Calculated properties

We ran PBEsol+DMFT on a (010)-oriented surface of NiPS (#29) (film 11.0 angstroms in thickness) and found that its largest long-lived d-shell local moment in the paramagnetic state is 0.118 μB, its max. d-shell μ_inst is 1.068 μB and its QP mass enhancement is 1.217.